Computed values

Formula & Case & Method & Remark & Result \\
\hline
Rh(EtCp)(chd) adsorbed on Rh(111) precovered with 1.3 (EtCp) per nm² & 1.57 nm² cell, chd: 1,3-cyclohexadiene & r²SCAN+rVV10//rev-vdW-DF2 & the same calculation in rev-vdW-DF2 missed its lab check on clean surfaces; the slab's lower magnetic state isn't used & adsorption energy, with more negative values meaning stronger binding -1.55 eV; change in E_ads with respect to the pristine surface (positive = less strongly bound) 0.36 eV \\
diamond (C) & diffusion of interstitial As, path: the lowest for long-range travel, charge -1 & DD-r²SCAN & a change of spin could lower the barrier; a rival form or path lies close; the same calculation in r2SCAN missed its lab check & ΔP_min, lowest principal value of the transition-state elastic dipole tensor less the orientational average of the ground-state one (P > 0 for expansion) -26.1 eV; intermediate principal component of the activation elastic dipole, saddle point minus orientation-averaged ground state (positive if it expands the crystal) -17.4 eV; max. principal value of the migration dipole tensor, transition state minus orientational average of the ground state (> 0 for expansion) 61.5 eV \\
amorphous Ga-Zn oxide (Ga:Zn = 1:2) & Zn atom (with a share of the trapped electrons; neighbours O at 1.86 and 1.99 Å; nearest metal Ga at 2.37 Å; 1.39 Å from the defect) at an O vacancy (charge 0; the missing O was bonded to 1 Ga and 3 Zn; nearest metals Zn at 1.4 Å, Ga at 1.7 Å, Zn at 2.5 Å, Zn at 2.7 Å and Zn at 2.8 Å) & DFT-r2SCAN & not checked against measurements; a learned potential made the glass; with the core hole its sign may differ & Zn 1s BE shift (initial state only) vs. mean Zn BE of the defect-free film 0.98 eV; defect-induced initial-state shift in the Zn 1s binding energy of the same atom 1.32 eV \\
gaseous TiC20H40O5 in the saturated vapor over solid Ti2(thd)2(OiPr)6 & molecular crystal, P-1, 1 formula unit per primitive cell, model packing from the Hf analogue (not observed), disordered crystal approximated by an ordered cell & r²SCAN-D4//rev-vdW-DF2 & the same calculation in rev-vdW-DF2 missed its lab check on differences between like compounds; melting and decomposition are ignored; this method overstates metal-organics' vapor pressures, on average over tenfold; a very soft mode may overstate the entropy and pressure & mol. frac. at temp. where VP is 1 Torr 1 \\